First-principles data

Formula	Space group	System	Functional	Result
ordered In0.75Ga0.25P0.5Sb0.5	Cm, monoclinic	-	r²SCAN	unit-cell edge length a 14.38 Å; lattice parameter b 4.308 Å; lattice parameter c 7.512 Å; density 5.218 g/cm³; average nearest-neighbor distance ⟨d_NN⟩ 2.563 Å; angle β between the conventional lattice vectors a and c 100.2 deg
Fe13Ge3	Pm-3m	+1.5% uniaxial strain along [110]	CHGNet 0.3.0 (machine-learned potential)	strain energy -0.787 meV/atom; uniaxial stress (tension positive) -0.594 GPa
TaV2S3Se3	Cm, monoclinic	-	rev-vdW-DF2	density of electronic states g(E) within roughly 0.2 eV on either side of the Fermi level 0.566 states/eV per atom; spin polarisation of the electronic states near the Fermi level -23.09 %; highest spin magnetic moment among all atomic sites 0.920 μ_B
Y8ON	C2	+3% biaxial strain in the (010) plane, other dimensions held	MS1	density of electronic states g(E) within roughly 0.2 eV on either side of the Fermi level 1.483 states/eV per atom